DFT results

* Pd5TlAs (space group P4/mmm, #123), neutral thallium-on-palladium antisite defect (12-fold site), calculated in a cell of 28 atoms: DFT (LDA) density of states within about 0.4 eV of the Fermi level 0.302 states/eV per atom
* L12 AgPt3 (space group Pm-3m, #221): DFT (PBE) density of states within about 0.4 eV of the Fermi level 0.918 states/eV per atom, shear modulus (Hill average) 62.69 GPa, Young's modulus (Hill average) 170.5 GPa, energy of mixing from Ag and Pt in the Fm-3m structure 27.20 meV/atom, Poisson's ratio (Hill average) 0.360, longitudinal speed of sound in a polycrystal 3.988 km/s
* VMoW2O10 (space group Cm): DFT (PBEsol) density of states within about 0.4 eV of the Fermi level 0.328 states/eV per atom, spin polarisation near the Fermi level 20.49 %, largest spin moment on one atom 0.606 μB, energy of mixing from MoWO5 and VWO5 in the Amm2 structure -15.14 meV/atom
* Hf2Ge (space group I4/mcm): DFT (r2SCAN) density of states within about 0.4 eV of the Fermi level 0.368 states/eV per atom